Simulation summary

Crystal, Symmetry, System, Method, Result
ErCo2Si2, I4/mmm, -, PBEsol+SOC, "density of states within about 0.2 eV of the Fermi level 1.397 states/eV per atom; largest spin moment on one atom 2.441 μB; largest orbital moment on one atom, in size 3.190 μB"
SrPt4Ga2, P42/mnm, "(001) surface, 4.0 Å film", DFT (PBEsol), density of states within about 0.2 eV of the Fermi level 0.619 states/eV per atom